Computed values

r²SCAN run on (0001)-oriented LiBiF6 surface (R-3), half a layer of Li termination above 3 F finished: energy of occupied surface states above the valence band maximum = 0.34 eV, isotropic part of the surface stress tensor (positive for tension) = -0.2 N/m
HSE06 run on ZnBe3Te4 (P-43m), Te vacancy (remark: further charges may be stable) finished: (2+/0) level relative to the valence band maximum = 1.04 eV, (2+/0) level's depth below the conduction band minimum = 1.67 eV, (0/−) level relative to the valence band maximum = 1.81 eV, (0/−) level's depth below the conduction band minimum = 0.90 eV, (−/2−) level relative to the valence band maximum = 2.32 eV, (−/2−) level's depth below the conduction band minimum = 0.39 eV